Calculated properties

Crystal	Symmetry	Theory	Remark	Result	measured
Zn2SeTe	P3m1	r2SCAN	-	theoretical band gap 1.1 eV	ZnSe0.5Te0.5 (alloy, F-43m): band gap = 2.3 eV
PtAl₃	Cmcm	SevenNet-0 (machine-learned potential)	doubtful: it relaxed to a cell whose proportions differ from the given one's by over 8%	volume 16 Å³ per atom	-